Simulation summary

At the DD-RSH-CAM with spin-orbit coupling level, ZrCaO₃ (R3̄) shows a calculated bandgap energy of 8.12 eV. According to DFT-r2SCAN, Al₂Co₇Fe₁₁ (P4̄m2) has a formation energy per atom of -0.21 eV/atom. At the r2SCAN+rVV10 level, Fd-3m MgCu2(110) on Im-3m Ta(110) shows a work of separation W_sep of 3.53 J/m², a shortest interatomic distance across the interface of 2.41 Å and a contact potential difference of -0.883 eV. According to DFT-r2SCAN, Pa₄Y₃C₁₀ (C2/m) has a total magnetic moment per atom of 0.00 μB per atom. According to r2SCAN+rVV10 with HSE06 band edges, cubic BeSe(110) grown on tetragonal AlInP₂(100) [zincblende (110)] has a valence band offset of the film with respect to the substrate of -0.574 eV and a conduction band offset of the film with respect to the substrate of 0.575 eV. At the r2SCAN with hybrid band edges level, amorphous Si0.6Nd0.4O1.8 on 4H-SiC (remark: a learned potential made the glass; this method failed a lab check: barrier for electrons; 4f levels left out) shows a conduction band offset of the insulator with respect to the semiconductor of 1.98 eV. At the HSE06+SOC level, the Ga₀.₅₆₂₅In₀.₄₃₇₅As/Al₀.₆₂₅Ga₀.₃₇₅As₀.₈₁₂₅Sb₀.₁₈₇₅ heterojunction (substrate: In₀.₂₅Al₀.₇₅As(001)) shows a conduction band offset of the second layer with respect to the first layer of 0.810 eV, a valence band offset of the first layer with respect to the second layer of 0.162 eV, a calculated energy gap of the first layer of 0.743 eV and a calculated energy gap of the second layer of 1.71 eV. According to r2SCAN+rVV10, cubic Ar(100) deposited on cubic LiCl(100) has a work of separation W_sep of 0.108 J/m², a shortest interatomic distance across the interface of 3.73 Å and an interface dipole (ID) of -0.0475 eV. According to HSE06+SOC, the Sn₀.₁₂₅Ge₀.₈₇₅/Ge₀.₄₀₆₂₅Si₀.₅₉₃₇₅ heterojunction (substrate: Si₀.₅₉Ge₀.₄₁(001)) has a conduction band offset of the second layer with respect to the first layer of -0.160 eV, a valence band offset of the first layer with respect to the second layer of 0.873 eV and a calculated energy gap of the second layer of 0.978 eV. According to r2SCAN+rVV10 with HSE06 band edges, olivine-type BeAl₂O₄(101) grown on 4H SiC(112̄0) has a valence band offset of the film with respect to the substrate of -2.00 eV and a conduction band offset of the film with respect to the substrate of 3.26 eV. According to r2SCAN+rVV10, 1L MoTe₂ supported on Co(101̄0) has a work of separation without relaxation of 1.18 J/m², a sheet-to-surface distance of 2.33 Å, a work function Φ of the contact of 4.84 eV and a vacuum-level shift ΔE_vac upon sheet adsorption of -0.600 eV. At the r2SCAN+rVV10 with HSE06 band edges level, cubic LiBr(110) grown on cubic Si(110), lattice match 3 shows a valence band offset of the film with respect to the substrate of -3.10 eV and a conduction band offset of the film with respect to the substrate of 1.91 eV. At the r2SCAN+rVV10 with HSE06 band edges level, cubic InSb(110) grown on rhombohedral BaTiO₃(112̄0) shows a valence band offset of the film with respect to the substrate of 3.13 eV and a conduction band offset of the film with respect to the substrate of -0.451 eV. At the r2SCAN+rVV10 with HSE06 band edges level, A-Nd₂O₃(0001) grown on trigonal CaMg₂As₂(0001) (remark: 4f levels left out) shows a valence band offset of the film with respect to the substrate of -2.84 eV and a conduction band offset of the film with respect to the substrate of 0.593 eV. At the r2SCAN+rVV10 level, Fm-3m SrF2(111) on I4/mmm KAgO(110) shows a work of separation W_sep of 0.318 J/m², a shortest interatomic distance across the interface of 2.55 Å and an interface dipole (ID) of 0.776 eV. At the DFT-HSE06 level, Hf₂CdCaO₆ (R3̄) shows a calculated fundamental gap including spin–orbit effects of 5.25 eV.